## W2CoB2 (Immm)
TASK results
remark: not checked against measurements
ballistic conductance per area (across the (001) plane): 0.552 ×10¹⁵ S/m²
ballistic conductance per area (across the (100) plane): 0.735 ×10¹⁵ S/m²
ballistic conductance per area (across the (010) plane): 0.819 ×10¹⁵ S/m²
ballistic conductance per area (across the (110) plane): 0.750 ×10¹⁵ S/m²
ballistic conductance per area (across the (101) plane): 0.709 ×10¹⁵ S/m²
ballistic conductance per area (across the (011) plane): 0.751 ×10¹⁵ S/m²

## ZrRhSn (P-62m), r2SCAN structure
DFT (r2SCAN) results
ballistic conductance per area (across the (0001) plane): 0.405 ×10¹⁵ S/m²
ballistic conductance per area (across the (10-10) plane): 0.0691 ×10¹⁵ S/m²
ballistic conductance per area (across the (11-20) plane): 0.0680 ×10¹⁵ S/m²
ballistic conductance per area (across the (10-11) plane): 0.352 ×10¹⁵ S/m²

## HfBe5 (P6/mmm), relaxed using the r2SCAN functional
LAK results
ballistic conductance per area (across the (0001) plane): 0.349 ×10¹⁵ S/m²
ballistic conductance per area (across the (10-10) plane): 0.437 ×10¹⁵ S/m²
ballistic conductance per area (across the (11-20) plane): 0.434 ×10¹⁵ S/m²
ballistic conductance per area (across the (10-11) plane): 0.406 ×10¹⁵ S/m²

## orthorhombic platinum monosilicide
DFT (r2SCAN) results
remark: not checked against measurements; the lattice has imaginary phonons at 295 K in one or more functionals
ballistic conductance per area (across the (001) plane): 0.399 ×10¹⁵ S/m²
ballistic conductance per area (across the (100) plane): 0.456 ×10¹⁵ S/m²
ballistic conductance per area (across the (010) plane): 0.430 ×10¹⁵ S/m²
ballistic conductance per area (across the (110) plane): 0.439 ×10¹⁵ S/m²
ballistic conductance per area (across the (101) plane): 0.454 ×10¹⁵ S/m²
ballistic conductance per area (across the (011) plane): 0.437 ×10¹⁵ S/m²

## Y3Tl5 (Cmcm), at the r2SCAN equilibrium geometry, lattice constants ordered b < a < c
DFT (r2SCAN) results
ballistic conductance per area (across the (111) plane): 0.315 ×10¹⁵ S/m²

## A15 Nb3Bi, relaxed using the r2SCAN functional
r²SCAN + SOC results
ballistic conductance per area (across the (001) plane): 0.186 ×10¹⁵ S/m²
ballistic conductance per area (across the (110) plane): 0.196 ×10¹⁵ S/m²
ballistic conductance per area (across the (111) plane): 0.201 ×10¹⁵ S/m²

## MoPt2-type WPt2, r²SCAN geometry, a < b < c setting
r²SCAN + SOC results
ballistic conductance per area (across the (001) plane): 0.443 ×10¹⁵ S/m²
ballistic conductance per area (across the (100) plane): 1.17 ×10¹⁵ S/m²
ballistic conductance per area (across the (010) plane): 0.703 ×10¹⁵ S/m²
ballistic conductance per area (across the (110) plane): 1.02 ×10¹⁵ S/m²
ballistic conductance per area (across the (101) plane): 1.12 ×10¹⁵ S/m²
ballistic conductance per area (across the (011) plane): 0.660 ×10¹⁵ S/m²

## hcp calcium metal (P6_3/mmc), relaxed using the r2SCAN functional
LAK results
ballistic conductance per area (across the (0001) plane): 0.501 ×10¹⁵ S/m²
ballistic conductance per area (across the (10-10) plane): 0.454 ×10¹⁵ S/m²
ballistic conductance per area (across the (11-20) plane): 0.457 ×10¹⁵ S/m²
ballistic conductance per area (across the (10-11) plane): 0.479 ×10¹⁵ S/m²

## breithauptite (NiSb) (P63/mmc)
r²SCAN + SOC results
remark: not checked against measurements
ballistic conductance per area (across the (0001) plane): 0.773 ×10¹⁵ S/m²
ballistic conductance per area (across the (10-10) plane): 0.747 ×10¹⁵ S/m²
ballistic conductance per area (across the (11-20) plane): 0.751 ×10¹⁵ S/m²
ballistic conductance per area (across the (10-11) plane): 0.726 ×10¹⁵ S/m²
ballistic conductance per area (mean over all planes): 0.733 ×10¹⁵ S/m²

## rhodium diselenide (Pnma), r2SCAN-relaxed structure, b < c < a
r²SCAN + SOC results
remark: it has a gap, or nearly one, in some functional, so may be no metal
ballistic conductance per area (across the (111) plane): 0.0484 ×10¹⁵ S/m²

## ZrGa (I4_1/amd), relaxed using the r2SCAN functional
DFT (PBEsol) results
ballistic conductance per area (across the (001) plane): 0.224 ×10¹⁵ S/m²
ballistic conductance per area (across the (100) plane): 0.457 ×10¹⁵ S/m²
ballistic conductance per area (across the (110) plane): 0.432 ×10¹⁵ S/m²
ballistic conductance per area (across the (101) plane): 0.451 ×10¹⁵ S/m²
ballistic conductance per area (across the (111) plane): 0.430 ×10¹⁵ S/m²

## YPdSn (Pnma), at the r2SCAN equilibrium geometry, lattice constants ordered b < a < c
r²SCAN + SOC results
ballistic conductance per area (across the (111) plane): 0.420 ×10¹⁵ S/m²

## Au2TiAl (Fm-3m)
LAK results
remark: not checked against measurements; the lattice has imaginary phonons at 295 K in one or more functionals
ballistic conductance per area (across the (001) plane): 0.535 ×10¹⁵ S/m²
ballistic conductance per area (across the (110) plane): 0.552 ×10¹⁵ S/m²
ballistic conductance per area (across the (111) plane): 0.587 ×10¹⁵ S/m²
ballistic conductance per area (mean over all planes): 0.559 ×10¹⁵ S/m²

## fcc aluminium
hybrid DFT (HSE06) results
remark: not checked against measurements
ballistic conductance per area (across the (001) plane): 1.50 ×10¹⁵ S/m²
ballistic conductance per area (across the (110) plane): 1.40 ×10¹⁵ S/m²
ballistic conductance per area (across the (111) plane): 1.43 ×10¹⁵ S/m²
ballistic conductance per area (mean over all planes): 1.44 ×10¹⁵ S/m²

## YAu2Si2 (I4/mmm), r2SCAN structure
r²SCAN + SOC results
ballistic conductance per area (across the (001) plane): 0.426 ×10¹⁵ S/m²
ballistic conductance per area (across the (100) plane): 0.413 ×10¹⁵ S/m²
ballistic conductance per area (across the (110) plane): 0.404 ×10¹⁵ S/m²
ballistic conductance per area (across the (101) plane): 0.424 ×10¹⁵ S/m²
ballistic conductance per area (across the (111) plane): 0.412 ×10¹⁵ S/m²

## Sr2Bi3 (Pnna), r2SCAN structure, axes c < b < a
r²SCAN + SOC results
remark: without dispersion, so weakly bound layers or chains may lie too far apart
ballistic conductance per area (across the (111) plane): 0.169 ×10¹⁵ S/m²